Computed values

Formula	Symmetry	System	Method	Remark	E$_{f}$ [eV/atom]	observed
Ti$_{2}$Sn	P6$_{3}$/mmc, #194	-	r²SCAN-L	doubtful: it includes the strain energy of another functional's geometry	-0.31	-
LiBaCaCuO$_{4}$	Pmm2, #25	2 + 2 superlattice	DFT (PBEsol)	-	-1.97	-
LaAlY2Ag4	P4/mmm	1 + 1 superlattice	r2SCAN meta-GGA	-	-0.21	-
Hf$_{2}$OsIn$_{3}$	P6$_{3}$/mmc, #194	-	MS0	-	-0.02	-
MnCo$_{6}$Pt	Pmm2, #25	-	MACE-MPA-0 (machine-learned potential)	-	0.01	-
Nb$_{2}$Fe	I4/mmm, #139	-	DFT (PBEsol)	-	-0.01	-
Zr6FeSe2	P-62m	-	r2SCAN meta-GGA	-	-0.70	-
cubic LaAlO$_{3}$	-	-	MACE-MPA-0 (machine-learned potential)	-	-3.46	LaAlO3 (perovskite, R-3c): formation enthalpy -1801.6 kJ/mol (298 K)
MnFeCo$_{2}$Si$_{2}$	P2$_{1}$/c, #14	2 + 2 superlattice	PET-OMat-S (machine-learned potential)	-	-0.43	-
AgAuC$_{2}$O$_{6}$	R-3, #148	1 + 1 superlattice	SevenNet-l3i5 (machine-learned potential)	-	-0.77	-
Hf2ZnN	R-3m	-	DFT (PBEsol)	-	-1.09	-
Sc$_{2}$AsS	R-3m, #166	-	MS2	doubtful: it includes the strain energy of another functional's geometry	-1.75	-
Ni$_{6}$SnSb	P-3m1, #164	2 + 2 superlattice	PET-OMat-S (machine-learned potential)	-	-0.16	-
Co$_{2}$AlGaGe$_{2}$	P2$_{1}$/c, #14	2 + 2 superlattice	r2SCAN meta-GGA	-	-0.18	-
Ti$_{6}$MoFe	Pm-3, #200	-	r2SCAN meta-GGA	-	0.14	-
NbRuIrCu	Pmmm	-	r2SCAN meta-GGA	-	-0.27	-
CsAuHgTeSe	Pmma	2 + 2 superlattice	vdW-DF3-opt2	doubtful: it includes the strain energy of another functional's geometry	-0.47	-
BaCaO4	Cmme	2 + 2 superlattice	DFT (PBEsol)	-	-1.89	-
LiAuSe	Cmcm, #63	-	TM	doubtful: it includes the strain energy of another functional's geometry	-0.50	-
Y4Ru2Zn2BC	Pmma	2 + 2 superlattice	r²SCAN+SOC	doubtful: it includes the strain energy of another functional's geometry	-0.42	-
Fe$_{4}$Co$_{2}$SiGe	Pmn2$_{1}$, #31	2 + 2 superlattice	r2SCAN meta-GGA	-	-0.22	-
Ge$_{2}$HfZrO$_{6}$	Pc, #7	2 + 2 superlattice	DFT-LDA	doubtful: it includes the strain energy of another functional's geometry	-2.76	-
ScInSe2	R3m	-	r2SCAN meta-GGA	doubtful: it includes the strain energy of another functional's geometry	-1.35	-
ScIr$_{3}$B$_{2}$	P6/mmm, #191	-	r2SCAN meta-GGA	-	-0.68	-